Calculated properties

## 4H-CSi, Be-O pair (Be$_\text{Si}$–O$_\text{i}$), 4H polytype, charge -1, Cs symmetry, local vibrational mode: the 3rd highest of 4, in a phonon gap
PBEsol at r2SCAN's lattice results
remark: its lab check passed, but had no case like this
harmonic frequency: 702 cm-1

## amorphous SiO2 with 4.1 OH per nm², band of the antisymmetric deformation of CH3 bonded to C (mixed with the antisymmetric deformation of CH3 bonded to N; scissor of CH2 bonded to C and N; 5 modes per cell) at the reacting site before the step (O)2Hf(NEtMe)2* + H2O → (O)2Hf(NEtMe)(OH)* + HNEtMe (earlier: Hf(NEtMe)4 binds at O-H and loses NEtMe as HNEtMe, then the grafted group loses NEtMe as HNEtMe to another O-H), 1.5 nm² cell
rev-vdW-DF2 results
remark: such values missed their lab check in r2SCAN+rVV10; one small patch, and a learned potential made the glass
ω$_{harm}$ (intensity-weighted mean): 1444 cm-1

## Ir(111), with a quarter layer of O in fcc hollows (2×2), band of the skeletal bend at CH bonded to two C and Ru (mixed with the bend of CH bonded to two C and Ru; skeletal bend at Ru bonded to 10 C; the higher in wavenumber of 2 such; one mode per cell) at the reacting site after the step RuCp2 → C10H9Ru* + H* (RuCp2 dissociates at a C-H bond of a ring), 1.0 nm² cell
DFT (PBEsol) results
remark: such values missed their lab check in r2SCAN+rVV10; the product may have lower forms
harmonic vibrational frequency: 793 cm-1

## (0001) surface of β-Si$_{3}$N$_{4}$ bearing 6.0 NH$_{2}$ and 6.0 NH per square nanometer, band of the rock of NH2 bonded to Si (3 modes per cell) at the reacting site before the step N-H* + Si(nPr)Cl3 → N-Si(nPr)Cl2* + HCl, slab model with a cell area of 1.5 nm²
rev-vdW-DF2 results
remark: such values missed their lab check in r2SCAN+rVV10
ω$_{harm}$ (intensity-weighted mean): 863 cm-1